DFT results

According to r2SCAN+U (on a learned potential's structures, which DFT didn't relax again where its forces were small, with any size correction from that potential's own relaxations), SrCuF4 [I4/mcm] has a fluorine vacancy migration energy for three-dimensional diffusion of 0.837 eV.